{"compound": "third transition state of NH3-aided water attack on the silicon nitride model cluster Si(NH2)2F-NHSiH3 in aqueous solution (Si–N cleavage pathway)", "system": "3 further explicit waters, etchant at 1 mol/L, associative path; at this point: H transfer", "method": "ωB97M-V/SMD//B3LYP-D4", "WBI(Si–N_leaving)": 0.74, "intrinsic atomic orbital (IAO) charge on the Si center [e]": 1.78, "q_IAO(leaving N) [e]": -1.18}
{"compound": "the first intermediate in the aqueous cleavage of the Si-N bond of Si(NH2)2-NH in the ring Si(NH2)2NH(SiH2NH) (a cluster model of silicon nitride) by water (helped by H3PO4)", "system": "3 further explicit waters, etchant at 1 mol/L, associative path; at this point: adduct", "method": "ωB97M-V/SMD//B3LYP-D4", "WBI(Si–N_leaving)": 0.59, "intrinsic atomic orbital (IAO) charge on the Si center [e]": 1.72, "q_IAO(leaving N) [e]": -1.17, "Wiberg bond index of the newly formed Si–O bond": 0.58}
{"compound": "first intermediate in the aqueous cleavage of the Si-N bond of Si(NH2)F2-NHSiH3 (a cluster model of silicon nitride) by water", "system": "3 further explicit waters, in pure water, associative path; at this point: adduct", "method": "ωB97M-V/SMD//B3LYP-D4", "WBI(Si–N_leaving)": 0.77, "intrinsic atomic orbital (IAO) charge on the Si center [e]": 1.89, "q_IAO(leaving N) [e]": -1.19, "Wiberg bond index of the newly formed Si–O bond": 0.39}
{"compound": "second transition state in the aqueous cleavage of the Si-N bond of SiF3-NH2 (a cluster model of silicon nitride) by water", "system": "3 further explicit waters, in pure water, associative path; at this point: H transfer", "method": "ωB97M-V/SMD//B3LYP-D4", "WBI(Si–N_leaving)": 0.76, "intrinsic atomic orbital (IAO) charge on the Si center [e]": 1.98, "q_IAO(leaving N) [e]": -1.03}
{"compound": "fifth intermediate in the aqueous cleavage of the Si-N bond of Si(NH2)2F-NHSiH3 (a cluster model of silicon nitride) by H3PO4", "system": "6 further explicit waters, etchant at 1 mol/L, associative path; at this point: adduct", "method": "ωB97M-V/SMD//B3LYP-D4", "WBI(Si–N_leaving)": 0.47, "intrinsic atomic orbital (IAO) charge on the Si center [e]": 1.81, "q_IAO(leaving N) [e]": -0.93}
{"compound": "aqueous Si(OH)-NH at a corner of the cage Si4(NH)6, whose other corners bear H", "system": "starting species, no attack yet on the dash-marked bond", "method": "ωB97M-V/SMD//B3LYP-D4", "WBI(Si–N_leaving)": 0.73, "intrinsic atomic orbital (IAO) charge on the Si center [e]": 1.79, "q_IAO(leaving N) [e]": -1.21, "E(HOMO) [eV]": -9.280, "orbital energy of the possibly diffuse LUMO [eV]": 0.709}
{"compound": "second intermediate in the aqueous cleavage of the Si-N bond of Si(NH2)3-NHSi(OH)3 (a cluster model of silicon nitride) by HF with H3O⁺", "system": "3 further explicit waters, etchant at 1 mol/L, its parts already together, associative path; at this point: adduct", "method": "ωB97M-V/SMD//B3LYP-D4", "WBI(Si–N_leaving)": 0.67, "intrinsic atomic orbital (IAO) charge on the Si center [e]": 1.77, "q_IAO(leaving N) [e]": -1.21}
{"compound": "first intermediate of Si-N bond cleavage by NH2O⁻ in the silicon nitride cluster model Si(NH2)3-NHSiH3 in aqueous solution", "system": "3 further explicit waters, etchant at 1 mol/L, associative path; at this point: adduct", "method": "ωB97M-V/SMD//B3LYP-D4", "WBI(Si–N_leaving)": 0.69, "intrinsic atomic orbital (IAO) charge on the Si center [e]": 1.69, "q_IAO(leaving N) [e]": -1.17, "Wiberg bond index of the newly formed Si–O bond": 0.48}
{"compound": "the third transition state in the aqueous cleavage of the Si-N bond of Si(NH2)2(OH)-NHSiH3 (a cluster model of silicon nitride) by water (helped by H2SO4)", "system": "3 further explicit waters, etchant at 1 mol/L, its parts already together, associative path; at this point: H transfer", "method": "ωB97M-V/SMD//B3LYP-D4", "WBI(Si–N_leaving)": 0.61, "intrinsic atomic orbital (IAO) charge on the Si center [e]": 1.80, "q_IAO(leaving N) [e]": -1.06}
{"compound": "third intermediate in the aqueous cleavage of the Si-N bond of Si(OSiH3)2(NH2)-NHSiH3 (a cluster model of silicon oxynitride) by HF", "system": "3 further explicit waters, etchant at 1 mol/L, associative path; at this point: adduct", "method": "ωB97M-V/SMD//B3LYP-D4", "WBI(Si–N_leaving)": 0.43, "intrinsic atomic orbital (IAO) charge on the Si center [e]": 1.82, "q_IAO(leaving N) [e]": -0.93, "Wiberg bond index of the newly formed Si–F bond": 0.49}
{"compound": "second intermediate in the aqueous cleavage of the Si-N bond of Si(NH2)3-NHSiH3 (a cluster model of silicon nitride) by HF2⁻ with NH4⁺", "system": "3 further explicit waters, etchant at 1 mol/L, its parts already together, associative path; at this point: adduct", "method": "ωB97M-V/SMD//B3LYP-D4", "WBI(Si–N_leaving)": 0.53, "intrinsic atomic orbital (IAO) charge on the Si center [e]": 1.77, "q_IAO(leaving N) [e]": -0.98, "Wiberg bond index of the newly formed Si–F bond": 0.49}
{"compound": "the first transition state in the aqueous cleavage of the Si-N bond of SiH(NH2)2-NHSiH3 (a cluster model of hydrogen-rich nitride or polysilazane) by HF with H3O⁺", "system": "3 further explicit waters, etchant at 1 mol/L, its parts already together, associative path; at this point: Si-F forms and 4 H transfers", "method": "ωB97M-V/SMD//B3LYP-D4", "WBI(Si–N_leaving)": 0.83, "intrinsic atomic orbital (IAO) charge on the Si center [e]": 1.52, "q_IAO(leaving N) [e]": -1.18, "bond order (Wiberg) of the nascent Si–F bond": 0.14}
{"compound": "third transition state in the aqueous cleavage of the Si-N bond of Si(NH2)2-NH in the ring Si(NH2)2NH(SiH2NH) (a cluster model of silicon nitride) by HF", "system": "3 further explicit waters, etchant at 1 mol/L, associative path; at this point: Si-N breaks and H transfer", "method": "ωB97M-V/SMD//B3LYP-D4", "WBI(Si–N_leaving)": 0.33, "intrinsic atomic orbital (IAO) charge on the Si center [e]": 1.80, "q_IAO(leaving N) [e]": -0.99}
{"compound": "the second intermediate in the aqueous cleavage of the Si-N bond of Si(NHSiH3)2(OH)-NHSiH3 (a cluster model of silicon nitride) by water (helped by ethylenediamine)", "system": "3 further explicit waters, etchant at 1 mol/L, associative path; at this point: adduct", "method": "ωB97M-V/SMD//B3LYP-D4", "WBI(Si–N_leaving)": 0.67, "intrinsic atomic orbital (IAO) charge on the Si center [e]": 1.72, "q_IAO(leaving N) [e]": -1.15}
{"compound": "third intermediate in the aqueous cleavage of the Si-N bond of Si(NH2)2F-NHSiH3 (a cluster model of silicon nitride) by H2F3⁻", "system": "3 further explicit waters, etchant at 1 mol/L, associative path; at this point: adduct", "method": "ωB97M-V/SMD//B3LYP-D4", "WBI(Si–N_leaving)": 0.65, "intrinsic atomic orbital (IAO) charge on the Si center [e]": 1.84, "q_IAO(leaving N) [e]": -1.16, "Wiberg bond index of the newly formed Si–O bond": 0.43}
{"compound": "first activated complex in the rupture of the Si–N bond of Si(NHSiH3)2F–NHSiH3 (a cluster mimicking silicon nitride) by HF2⁻ in aqueous medium", "system": "3 further explicit waters, etchant at 1 mol/L, associative path; at this point: Si-F forms", "method": "ωB97M-V/SMD//B3LYP-D4", "WBI(Si–N_leaving)": 0.74, "intrinsic atomic orbital (IAO) charge on the Si center [e]": 1.83, "q_IAO(leaving N) [e]": -1.18, "bond order (Wiberg) of the nascent Si–F bond": 0.11}
{"compound": "third intermediate in the aqueous cleavage of the Si-N bond of Si(NHSiH3)(OH)2-NHSiH3 (a cluster model of silicon nitride) by water (helped by H3PO4)", "system": "3 further explicit waters, etchant at 1 mol/L, associative path; at this point: adduct", "method": "ωB97M-V/SMD//B3LYP-D4", "WBI(Si–N_leaving)": 0.42, "intrinsic atomic orbital (IAO) charge on the Si center [e]": 1.82, "q_IAO(leaving N) [e]": -0.93}
{"compound": "Si(NH2)3–NHSi(CH3)3 in an aqueous environment", "system": "starting species, no attack yet on the dash-marked bond", "method": "ωB97M-V/SMD//B3LYP-D4", "WBI(Si–N_leaving)": 0.77, "intrinsic atomic orbital (IAO) charge on the Si center [e]": 1.73, "q_IAO(leaving N) [e]": -1.18, "E(HOMO) [eV]": -9.007, "orbital energy of the possibly diffuse LUMO [eV]": 0.826}
{"compound": "the fourth transition state in the aqueous cleavage of the Si-N bond of SiH(NH2)2-NHSiH3 (a cluster model of hydrogen-rich nitride or polysilazane) by HF with H3O⁺", "system": "3 further explicit waters, etchant at 1 mol/L, its parts already together, associative path; at this point: Si-N breaks", "method": "ωB97M-V/SMD//B3LYP-D4", "WBI(Si–N_leaving)": 0.13, "intrinsic atomic orbital (IAO) charge on the Si center [e]": 1.61, "q_IAO(leaving N) [e]": -1.00}
{"compound": "TS2 for cleavage of the Si–N bond of Si(NHSiH3)2F–NHSiH3 (silicon nitride cluster model) by aqueous H3PO4", "system": "3 further explicit waters, etchant at 1 mol/L, associative path; at this point: H transfer", "method": "ωB97M-V/SMD//B3LYP-D4", "WBI(Si–N_leaving)": 0.73, "intrinsic atomic orbital (IAO) charge on the Si center [e]": 1.78, "q_IAO(leaving N) [e]": -1.16}
{"compound": "first intermediate in the aqueous cleavage of the Si-N bond of Si(NHSiH3)2F-NHSiH3 (a cluster model of silicon nitride) by water (helped by H2PO4⁻)", "system": "3 further explicit waters, etchant at 1 mol/L, associative path; at this point: adduct", "method": "ωB97M-V/SMD//B3LYP-D4", "WBI(Si–N_leaving)": 0.73, "intrinsic atomic orbital (IAO) charge on the Si center [e]": 1.76, "q_IAO(leaving N) [e]": -1.15, "Wiberg bond index of the newly formed Si–O bond": 0.41}
{"compound": "second transition state in the aqueous cleavage of the Si-N bond of Si(NH2)2F-NHSiH3 (a cluster model of silicon nitride) by OH⁻ with N(CH3)4⁺", "system": "3 further explicit waters, etchant at 1 mol/L, its parts already together, associative path; at this point: H transfer", "method": "ωB97M-V/SMD//B3LYP-D4", "WBI(Si–N_leaving)": 0.45, "intrinsic atomic orbital (IAO) charge on the Si center [e]": 1.78, "q_IAO(leaving N) [e]": -1.05}
{"compound": "third transition state in the aqueous cleavage of the Si-N bond of Si(NH2)2-NH in the ring Si(NH2)2NH(SiH2NH) (a cluster model of silicon nitride) by acid hydrolysis with H3O⁺", "system": "3 further explicit waters, etchant at 1 mol/L, associative path; at this point: 2 H transfers", "method": "ωB97M-V/SMD//B3LYP-D4", "WBI(Si–N_leaving)": 0.63, "intrinsic atomic orbital (IAO) charge on the Si center [e]": 1.72, "q_IAO(leaving N) [e]": -1.22}
{"compound": "second transition state in the aqueous cleavage of the Si-N bond of Si(NH2)F2-N(SiH3)2 (a cluster model of silicon nitride) by HF with H3O⁺", "system": "3 further explicit waters, etchant at 1 mol/L, its parts already together, associative path; at this point: Si-O forms", "method": "ωB97M-V/SMD//B3LYP-D4", "WBI(Si–N_leaving)": 0.74, "intrinsic atomic orbital (IAO) charge on the Si center [e]": 1.94, "q_IAO(leaving N) [e]": -1.34, "bond order (Wiberg) of the nascent Si–O bond": 0.06}